[DFT-r2SCAN] TaVS5 (No. 107) (remark: doubtful: it includes the strain energy of another functional's geometry): formation energy = -0.50 eV/atom
[PET-MAD-S 1.6 (machine-learned potential)] Ge2BiSbTe5 (No. 160) (remark: doubtful: it includes the strain energy of another functional's geometry): formation energy = -0.12 eV/atom
[DFT-PBE] Ni2Fe3 (No. 71): formation energy = -0.01 eV/atom
[PBE+U] KHoCrO4 (No. 19): formation energy = -2.69 eV/atom